Simulation summary

| compound | symmetry | case | experimental value | method | remark | ΔE$_f$ [eV atom⁻¹] |
|---|---|---|---|---|---|---|
| Al1 Ga2 In1 N3 P1 | Pm | - | - | SevenNet-0 (machine-learned potential) | - | -0.3 |
| Pb1 Te1 | Cmcm | - | Pb1 Te1 (B1, Fm-3m): formation enthalpy -0.379 eV/atom (298 K) | WC | - | -0.3 |
| DyEu4Cd24 | I-43m | - | - | PBE+U | - | -0.2 |
| Mo2 Si6 W1 | C222 | - | - | TPSS | - | -0.5 |
| C1 Si14 Sn1 | P$\bar{4}$2m | - | - | DFT (LDA) | - | 0.1 |
| Cd1 Mg3 Se1 Te3 | P4/mmm | - | - | DFT-PBEsol | - | -0.7 |
| Co4 Mo3 W1 | P$\bar{6}$m2 | - | - | DFT-PBE | - | 0.2 |
| vacancy-ordered double perovskite K$_2$SeBr$_6$ | - | - | - | MACE-MPA-0 (machine-learned potential) | - | -1.1 |
| Be1 Co2 Ti1 | Fm$\bar{3}$m | - | - | DFT-PBEsol | - | -0.5 |
| In2 S1 Se1 | - | nanosheet | - | DFT-PBEsol | - | -0.4 |
| In2 N5 Sc2 Y1 | Cm | - | - | DFT-PBEsol | - | -1.1 |
| Ge5 N8 Si1 | Pm | - | - | DFT-PBE | doubtful | -0.2 |